First-principles data

* orthorhombic Ti₃Nb₂Ru₆Al (Pmm2), neutral missing niobium atom (v_Nb) (site 1 of 2), 24-atom cell, from the pure elements: DFT (LDA) (remark: doubtful: it includes the strain energy of another functional's geometry) defect formation energy 3.04 eV
* rhombohedral ordered Mg₀.₃₇₅Zn₀.₆₂₅O (R3m), neutral missing oxygen atom (v_O) (site 3 of 8), 48-atom cell, from the pure elements: DFT-r2SCAN defect formation energy 6.66 eV
* Sc3Si5 (P1), neutral Si vacancy (8-fold site), 32-atom cell, Si-rich: DFT-r2SCAN defect formation energy 0.84 eV
* InGa2AlAs4 (Pmm2), neutral Al-on-In antisite, 32-atom cell, from the pure elements: DFT-HSE06 (remark: doubtful: it includes the strain energy of another functional's geometry) defect formation energy -0.61 eV
* tetragonal Ni₉Al₂Ge (P4/mmm), neutral missing germanium atom (v_Ge), 48-atom cell, from the pure elements: PET-OMat-S (machine-learned potential) defect formation energy 3.14 eV
* orthorhombic RbAsO₂ (Pbcm), neutral missing rubidium atom (v_Rb), 32-atom cell, from the pure elements: DFT-r2SCAN defect formation energy 4.45 eV
* tetragonal RuRhPt₂Al₄ (P4mm), neutral missing platinum atom (v_Pt) (next to 8 Al, 5 Pt and 1 Ru), 32-atom cell, from the pure elements: AM05 (remark: doubtful: it includes the strain energy of another functional's geometry) defect formation energy 1.98 eV
* trigonal Ca₂Pd₉Sb₄ (P3̄m1), neutral palladium interstitial (Pdᵢ), 45-atom cell, from the pure elements: optB88-vdW (remark: doubtful: it includes the strain energy of another functional's geometry) defect formation energy -0.23 eV
* Zn4STe3 (P1), neutral Te vacancy (site 1 of 3), 32-atom cell, from the pure elements: PBEsol+D3(BJ) (remark: doubtful: it includes the strain energy of another functional's geometry) defect formation energy 3.25 eV
* cubic Ta₁₅Ru (Pm3̄m), neutral missing tantalum atom (v_Ta) (site 3 of 4), 32-atom cell, Ru-rich: r2SCAN+D3(BJ) defect formation energy 3.49 eV
* tetragonal V₂MoAu (P4/mmm), neutral missing vanadium atom (Va_V), 32-atom cell, from the pure elements: PET-OMAD-S (machine-learned potential) defect formation energy 1.85 eV
* tetragonal La₂ScRh₄P₃ (P4̄m2), neutral antisite scandium on the rhodium sublattice (Sc_Rh) (site 1 of 3), 30-atom cell, from the pure elements: DFT-HSE06 (remark: doubtful: it includes the strain energy of another functional's geometry) defect formation energy 0.26 eV
* monoclinic ordered Sn₀.₅Ge₀.₅Te (C2), neutral antisite germanium on the tin sublattice (Ge_Sn) (site 3 of 3), 36-atom cell, from the pure elements: SevenNet-0 (machine-learned potential) defect formation energy 0.40 eV
* monoclinic CdSn₃Zn₂O₆ (Cm), neutral oxygen interstitial (Oᵢ), 24-atom cell, from the pure elements: SevenNet-0+D3(BJ) (machine-learned potential) defect formation energy -1.31 eV
* monoclinic KICl₂ (C2/c), neutral missing chlorine atom (v_Cl), 32-atom cell, from the pure elements: DFT-r2SCAN (remark: doubtful: it includes the strain energy of another functional's geometry) defect formation energy 1.69 eV
* rhombohedral ordered GaP₀.₃₇₅As₀.₆₂₅ (R3m), neutral missing phosphorus atom (v_P) (site 2 of 3), 48-atom cell, from the pure elements: DFT-PBEsol defect formation energy 3.24 eV